Simulation summary

compound & space group & system & theory & result \\
\hline
Tl2MgS2 & Ibam & (100) surface & r2SCAN+rVV10 & surface energy per unit area 0.39 J/m^2 \\
rhombohedral NaVTeO6 & R3 & - & r2SCAN+U & magnetic moment 0.00 μB/atom \\